We ran RPBE ΔSCF on r2SCAN+rVV10 geometries on a surface Ru atom (bonded to 6 Al and 4 Ru, and to Cl of the adsorbate; 0.1 Å above the adsorbate-free surface's top heavy atom; one of 3 alike) beside reacted GaCl3 (split into ClGa (on Ru) and 2 × Cl (on Al and Ru)) on clean RuAl(110) (1.00 nm⁻² coverage) (remark: its lab check passed, but had no case like this; other products may be lower) and found that its ΔEB(Ru 3d5/2) relative to the substrate line is -0.03 eV.